Simulation summary

compound, symmetry, system, functional, remark, substitution energy E_sub [eV]
SrCu₂O₃, "Cmmm, No. 65", "substitutional H impurity at the O site (6-fold site), 1/18 substitution", DFT-PBEsol, -, 2.6
CsSiTe₃, "Cc, No. 9", "substitutional I impurity at the Te site (site 2 of 6), 1/24 substitution", PET-OMat-S (machine-learned potential), -, 0.1
SnC, "R3̄m, No. 166", "substitutional Sb impurity at the Sn site, 1/14 substitution", DFT (r2SCAN), -, 1.2
Ge₆Si₅C₃, "Cm, No. 8", "substitutional P impurity at the C site (next to 4 Ge), 1/6 substitution", DFT (LDA), doubtful: it includes the strain energy of another functional's geometry, -1.4
TaMn4Rh, F-43m, "Cr substituting for Mn, 1 in 16", DFT-PBEsol, -, 0.2
ordered ReS₀.₅Se₁.₅, "P1̄, No. 2", "substitutional Br impurity at the Se site (site 2 of 3), 1/18 substitution", rev-vdW-DF2, doubtful: it includes the strain energy of another functional's geometry, 0.8
ZrSn₃S₄Se₄, "Cm, No. 8", "substitutional In impurity at the Sn site (next to 2 S and 4 Se), 1/6 substitution", N12, -, 0.5
Chevrel phase CaMo₆Se₈, -, "substitutional I impurity at the Se site (next to 1 Ca and 3 Mo), 1/16 substitution", PET-MAD-S 1.6 (machine-learned potential), -, 0.7
TiPd₂, "I4/mmm, No. 139", "substitutional Ge impurity at the Pd site, 1/18 substitution", hybrid DFT (HSE06), -, -0.6
B20 NiSi, P213, "Co substituting for Ni, 1 in 16", DFT (LDA), doubtful: it includes the strain energy of another functional's geometry, -0.6
Y₃CuGeS₇, "P6₃, No. 173", "substitutional Cl impurity at the S site (site 2 of 3), 1/28 substitution", hybrid DFT (HSE06), -, 0.8
Pd3NiGe4, Pm, "Sn substituting for Ge (next to 2 Ge, 2 Ni and 4 Pd), 1 in 16", vdW-DF3-opt1, doubtful: it includes the strain energy of another functional's geometry, 0.1
ordered In₀.₂Al₀.₈P, "Cm, No. 8", "substitutional Mg impurity at the In site, 1/5 substitution", SevenNet-l3i5+D3(BJ) (machine-learned potential), -, -0.5
CrB-type ScSi, -, "substitutional Na impurity at the Sc site, 1/14 substitution", hybrid DFT (HSE06), -, 2.6
NbSe₂, "P6₃/mmc, No. 194", "substitutional Ge impurity at the Se site (site 2 of 2), 1/32 substitution", SevenNet-0 (machine-learned potential), doubtful: it includes the strain energy of another functional's geometry, 1.5
chalcopyrite CuGaSe₂, -, "substitutional Cd impurity at the Cu site, 1/10 substitution", hybrid DFT (HSE06), doubtful: it includes the strain energy of another functional's geometry, 1.2
A15 Ta₃Au, -, "substitutional Na impurity at the Au site, 1/8 substitution", BEEF-vdW, -, 3.6
HgZn3SeTe3, P3m1, "I substituting for Te (next to 1 Hg and 3 Zn), 1 in 12", N12, -, 0.9
Au2Ag7, P-62m, "Zn substituting for Ag (11-fold site), 1 in 21", PET-OMat-S (machine-learned potential), -, -0.3
SbTeI, "C2/m, No. 12", "substitutional S impurity at the Te site, 1/12 substitution", optPBE-vdW, doubtful: it includes the strain energy of another functional's geometry, -0.3
Magnéli phase Ti₆O₁₁, "P1̄, No. 2", "substitutional F impurity at the O site (site 1 of 11), 1/22 substitution", r2SCAN+D3(BJ)-ATM, doubtful: it includes the strain energy of another functional's geometry, 0.4
Ti₉NbZn₂, "P4/mmm, No. 123", "substitutional Hf impurity at the Ti site (site 2 of 4), 1/18 substitution", PET-OMAD-S (machine-learned potential), -, 0.2
Nb₂Fe₃Co, "R3̄m, No. 166", "substitutional Ga impurity at the Co site, 1/4 substitution", DFT-PBEsol, -, -0.4
ordered ZrIn₀.₅Al₀.₅, "I4/mmm, No. 139", "substitutional Cd impurity at the Al site, 1/8 substitution", MS0, doubtful: it includes the strain energy of another functional's geometry, 0.5